First-principles data

HSE06 ΔSCF on r2SCAN+rVV10 geometries predicts that a surface Zr atom (bonded to H and 6 O; 0.8 Å below the adsorbate-free surface's top heavy atom) beside reacted SiH4 (split into SiH3 (on O) and H (on Zr)) on clean m-ZrO2(-111) (adsorbed at an areal density of 0.75/nm²) (remark: its lab check passed, but had no case like this; its calibration, in a metal, may not carry over; other products may be lower; less sure for a transition metal in a compound) has a Zr 3d5/2 core-level binding energy (CLBE, from the surface's pre-adsorption vacuum level, aligned to one measured peak) of 186.15 eV.